aqueous Ge(OH)3-SiH3 + OH⁻ reaction (Ge–Si cleavage, SiGe cluster model), 3 additional explicit water molecules, 1 M etchant, associative mechanism
functional: B3LYP-D4/C-PCM
remark: this method missed its lab check; ωB97M-V's barriers for Ge and SiGe are far above those from measured etch rates
ΔG at 25 °C from the lower to the upper of the two points defining the ωB97M-V barrier: 93.1 kJ mol⁻¹

aqueous GeH(GeH3)(OH)-H + HF2⁻ reaction (Ge–H scission in a cluster model of Ge), direct mechanism with no adduct intermediate, 3 additional explicit waters, etchant concentration 1 mol/L
functional: B3LYP-D4/C-PCM
remark: this method missed its lab check; ωB97M-V's barriers for Ge and SiGe are far above those from measured etch rates
ΔG at 25 °C from the lower to the upper of the two points defining the ωB97M-V barrier: 123.4 kJ mol⁻¹

rupture of the Sn–O linkage of Sn(OH)3-OSn(OH)3 (a molecular model of SnO2) in water on attack by HO2⁻ (whose O–O linkage stays intact), microsolvated by 3 extra waters, 1 mol/L etchant, metal binds the entering ligand first
functional: B3LYP-D4/C-PCM
remark: this method missed its lab check; the metal has fewer neighbors than in many solids, so may react far more easily than its film; the metal may hold too few waters; ωB97M-V's barriers on metals are below measured ones; forms with a further bridge, which can be much lower, were left out
ΔG at 25 °C from the lower to the upper of the two points defining the ωB97M-V barrier: 37.1 kJ mol⁻¹

aqueous cleavage of the Si-O bond of SiF2-O in the ring SiF2O(SiH2O)3 (a cluster model of SiO2) by HF, 3 additional explicit water molecules, 1 M etchant, associative mechanism
functional: B3LYP-D4/C-PCM
remark: this method missed its lab check
ΔG at 25 °C from the lower to the upper of the two points defining the ωB97M-V barrier: 56.1 kJ mol⁻¹

aqueous cleavage of the Si-N bond of SiH3-NHSiH3 (a cluster model of hydrogen-rich nitride or polysilazane) by F⁻, 3 additional explicit water molecules, 1 M etchant, associative mechanism
functional: B3LYP-D4/C-PCM
remark: this method missed its lab check; rough, as its top isn't a saddle; ωB97M-V's Si-N barriers are far below those from measured etch rates
ΔG at 25 °C from the lower to the upper of the two points defining the ωB97M-V barrier: 87.8 kJ mol⁻¹

Ge–N bond-breaking step in wet etching of surface-oxidized germanium nitride by aqueous H2O2 (Ge(OH)3-NHGe(OH)3 cluster, no O–O scission), 3 additional explicit water molecules, 1 M etchant, associative mechanism
functional: B3LYP-D4/C-PCM
remark: this method missed its lab check
ΔG at 25 °C from the lower to the upper of the two points defining the ωB97M-V barrier: 46.0 kJ mol⁻¹

aqueous cleavage of the Si-O bond of Si(OH)3-OPO(OH)2 (a cluster model of phosphosilicate glass) by F⁻, 3 additional explicit water molecules, 1 M etchant, associative mechanism
functional: B3LYP-D4/C-PCM
remark: this method missed its lab check
ΔG at 25 °C from the lower to the upper of the two points defining the ωB97M-V barrier: 44.6 kJ mol⁻¹

rupture of the Si–O linkage of Si(OH)2F-OSi(OH)3 (a molecular model of SiO2) in water on attack by HO2⁻ (whose O–O linkage stays intact), 3 additional explicit water molecules, 1 M etchant, associative mechanism
functional: B3LYP-D4/C-PCM
remark: this method missed its lab check
ΔG at 25 °C from the lower to the upper of the two points defining the ωB97M-V barrier: 64.4 kJ mol⁻¹

H3O⁺-assisted hydrolysis of Ga(OH)2(H2O)–OGa(OH)2(H2O) (a cluster mimicking Ga2O3) at the Ga–O bond in water, 3 additional explicit water molecules, 1 M etchant, hydrolysis
functional: B3LYP-D4/C-PCM
remark: this method missed its lab check; the metal has fewer neighbors than in many solids, so may react far more easily than its film; the metal may hold too few waters; ωB97M-V's barriers on metals are below measured ones; forms with a further bridge, which can be much lower, were left out
ΔG at 25 °C from the lower to the upper of the two points defining the ωB97M-V barrier: 34.7 kJ mol⁻¹

H3O⁺-assisted hydrolysis of TiF3–OTi(OH)3 (a cluster mimicking TiO2) at the Ti–O bond in water, 3 additional explicit water molecules, 1 M etchant, hydrolysis
functional: B3LYP-D4/C-PCM
remark: this method missed its lab check; probably too high, as the hydronium must stay beside the bond; the metal has fewer neighbors than in many solids, so may react far more easily than its film; the metal may hold too few waters; ωB97M-V's barriers on metals are below measured ones; forms with a further bridge, which can be much lower, were left out
ΔG at 25 °C from the lower to the upper of the two points defining the ωB97M-V barrier: 51.7 kJ mol⁻¹

Si–N bond cleavage in SiF3-N(SiH3)2 (silicon nitride cluster model) via acid hydrolysis with aqueous H3O⁺, 3 additional explicit water molecules, 1 M etchant, associative mechanism
functional: B3LYP-D4/C-PCM
remark: this method missed its lab check; ωB97M-V's Si-N barriers are far below those from measured etch rates
ΔG at 25 °C from the lower to the upper of the two points defining the ωB97M-V barrier: 68.4 kJ mol⁻¹

aqueous reaction Hf(OH)3-OSi(OH)3 + HF (Hf–O cleavage, Hf silicate cluster model), microsolvated by 3 extra waters, 1 mol/L etchant, metal binds the entering ligand first
functional: B3LYP-D4/C-PCM
remark: this method missed its lab check; the metal has fewer neighbors than in many solids, so may react far more easily than its film; the metal may hold too few waters; ωB97M-V's barriers on metals are below measured ones; forms with a further bridge, which can be much lower, were left out
ΔG at 25 °C from the lower to the upper of the two points defining the ωB97M-V barrier: 54.7 kJ mol⁻¹

the aqueous cleavage of the Ga-O bond of Ga(OH)F(H2O)-OGa(OH)2(H2O) (a cluster model of Ga2O3) by HF, 3 further explicit waters, etchant at 1 mol/L, a path on which the metal first binds the new group
functional: B3LYP-D4/C-PCM
remark: this method missed its lab check; the metal has fewer neighbors than in many solids, so may react far more easily than its film; the metal may hold too few waters; ωB97M-V's barriers on metals are below measured ones; forms with a further bridge, which can be much lower, were left out
ΔG at 25 °C from the lower to the upper of the two points defining the ωB97M-V barrier: 36.7 kJ mol⁻¹

attack of HF2⁻ in water that breaks the Si-Si bond of Si(OSiH3)3-SiH3 (a model cluster for native-oxide-covered silicon), 3 additional explicit water molecules, 1 M etchant, associative mechanism
functional: B3LYP-D4/C-PCM
remark: this method missed its lab check; B3LYP-D4 and ωB97M-V disagree, so the saddle may be misplaced
ΔG at 25 °C from the lower to the upper of the two points defining the ωB97M-V barrier: 108.5 kJ mol⁻¹

aqueous-phase reaction of two molecules of HF with the low-k SiCOH model cluster Si(OSiH3)3–CH3 that breaks the Si–C bond, 3 additional explicit water molecules, 1 M preassociated etchant, associative pathway
functional: B3LYP-D4/C-PCM
remark: this method missed its lab check
ΔG at 25 °C from the lower to the upper of the two points defining the ωB97M-V barrier: 199.3 kJ mol⁻¹

reaction Si(OH)F2-OSiH3 + HF + CH3COOH (aq, Si-O cleavage, SiO2 cluster model), 3 additional explicit water molecules, 1 M preassociated etchant, associative pathway
functional: B3LYP-D4/C-PCM
remark: this method missed its lab check
ΔG at 25 °C from the lower to the upper of the two points defining the ωB97M-V barrier: 33.5 kJ mol⁻¹

aqueous Sn(OH)3-OSn(OH)3 + OH⁻ reaction (Sn–O cleavage, SnO2 cluster model), 2 additional explicit water molecules, 1 M etchant, hydrolysis
functional: B3LYP-D4/C-PCM
remark: this method missed its lab check; the metal has fewer neighbors than in many solids, so may react far more easily than its film; the metal may hold too few waters; ωB97M-V's barriers on metals are below measured ones; forms with a further bridge, which can be much lower, were left out
ΔG at 25 °C from the lower to the upper of the two points defining the ωB97M-V barrier: 45.1 kJ mol⁻¹

aqueous GeH2(GeH3)-H + HF2⁻ reaction (Ge–H scission in a cluster model of Ge), direct mechanism with no adduct intermediate, 3 additional explicit waters, etchant concentration 1 mol/L
functional: B3LYP-D4/C-PCM
remark: this method missed its lab check; ωB97M-V's barriers for Ge and SiGe are far above those from measured etch rates
ΔG at 25 °C from the lower to the upper of the two points defining the ωB97M-V barrier: 134.6 kJ mol⁻¹

oxidation of the Ge–H bond in the Ge cluster model Ge(GeH3)2F-H by H2O2 in aqueous solution, stepwise oxidative pathway, 1 M etchant, 3 added explicit waters
functional: B3LYP-D4/C-PCM
remark: this method missed its lab check; ωB97M-V's barriers for Ge and SiGe are far above those from measured etch rates
ΔG at 25 °C from the lower to the upper of the two points defining the ωB97M-V barrier: 131.6 kJ mol⁻¹

aqueous-phase Ge–Si bond scission in the SiGe cluster model Ge(SiH3)(OH)2-SiH3 by HO2⁻ without O–O cleavage in the anion, 3 additional explicit water molecules, 1 M etchant, associative mechanism
functional: B3LYP-D4/C-PCM
remark: this method missed its lab check; ωB97M-V's barriers for Ge and SiGe are far above those from measured etch rates
ΔG at 25 °C from the lower to the upper of the two points defining the ωB97M-V barrier: 100.3 kJ mol⁻¹

aqueous-phase rupture of the Si–O linkage in Si(OSiH3)2(OH)-OSiH3, a cluster mimicking SiO2, by HF2⁻ in the presence of NH4⁺, 3 additional explicit water molecules, 1 M preassociated etchant, associative pathway
functional: B3LYP-D4/C-PCM
remark: this method missed its lab check
ΔG at 25 °C from the lower to the upper of the two points defining the ωB97M-V barrier: 63.1 kJ mol⁻¹

attack by H2O2, with retention of its O–O bond, that ruptures the Sc–O bond of a Sc(OH)2(H2O)-OSc(OH)2(H2O) cluster representing Sc2O3 in aqueous medium, microsolvated by 3 extra waters, 1 mol/L etchant, metal binds the entering ligand first
functional: B3LYP-D4/C-PCM
remark: this method missed its lab check; the metal has fewer neighbors than in many solids, so may react far more easily than its film; the metal may hold too few waters; ωB97M-V's barriers on metals are below measured ones; forms with a further bridge, which can be much lower, were left out
ΔG at 25 °C from the lower to the upper of the two points defining the ωB97M-V barrier: 42.2 kJ mol⁻¹

aqueous-phase silicon–oxygen bond scission by OH⁻ in silicon oxynitride modeled as the SiF3-OSi(NH2)3 cluster, 3 additional explicit water molecules, 1 M etchant, associative mechanism
functional: B3LYP-D4/C-PCM
remark: this method missed its lab check
ΔG at 25 °C from the lower to the upper of the two points defining the ωB97M-V barrier: 61.8 kJ mol⁻¹

aqueous Ga(OH)2(H2O)-AsH2 + HF reaction (Ga–As cleavage, GaAs cluster model), microsolvated by 3 extra waters, 1 mol/L etchant, metal binds the entering ligand first
functional: B3LYP-D4/C-PCM
remark: this method missed its lab check; the metal has fewer neighbors than in many solids, so may react far more easily than its film; the metal may hold too few waters; ωB97M-V's barriers on metals are below measured ones
ΔG at 25 °C from the lower to the upper of the two points defining the ωB97M-V barrier: 75.1 kJ mol⁻¹